Calculated properties

We ran transition-state theory on r2SCAN+rVV10 on the reaction O-H* + MoCl5 → O-MoCl4* + HCl at a full inhibitor layer of (3-aminopropyl)triethoxysilane (bound by APTES + H* → SiC7H18NO2* + C2H6O; 1.4 per nm²) on amorphous SiO2 with 4.1 OH per nm² (1.45 nm² cell, gas at 10 Pa) (remark: not checked against measurements; an unconfirmed saddle; one patch of a glass that a learned potential made; the slab has a lower form; with estimated vibrations) and found that its base-10 logarithm of the Arrhenius A factor for reaction from the adsorbed precursor state in s⁻¹ at 400 °C is 11.3 and its log10 of the surface reaction rate constant relative to the adsorbed state, k in s⁻¹, T = 400 °C is 6.3.